Calculated properties

| Crystal | System | Functional | Remark | Result |
|---|---|---|---|---|
| extra In atom at an interstitial site near the amorphous Al2O3/amorphous InGaZn4O7 interface | a-InGaZn4O7, 1.6 Å from interface 2, bonding 5 O (charge +3) / 4 O + 1 Zn (charge +1) | HSE06 | one site in one model; the defect moves or rebonds away from this site; this method missed its lab check | isotropic part of the 115In hyperfine tensor at the atom with the largest spin, charge state +2 4727.0 MHz |
| In interstitial near the interface of noncrystalline SiO2 on noncrystalline InGaZnO4 (model 2) | on the a-SiO2 side, 0.6 Å from interface 1, bonds to O: 6 at charge +3, 6 at charge +1 | HSE06 | one site in one model; this method missed its lab check | isotropic part of the 115In hyperfine tensor at the atom with the largest spin, charge state +2 11343.2 MHz |
| arsenic vacancy near the Al2O3/In0.5Ga0.5As(110) interface | site 9.1 Å inside In0.5Ga0.5As from interface 2, where the lower (110) face of In0.5Ga0.5As meets Al2O3, with 2 Ga and 2 In nearest neighbours | HSE06 | one site in one model; this method missed its lab check | isotropic part of the 115In hyperfine tensor at the atom with the largest spin, charge state -2 2019.2 MHz |